Calculated properties

At the r2SCAN level, L11 PtAg in R-3m shows a g(EF) of 0.39 per eV per atom.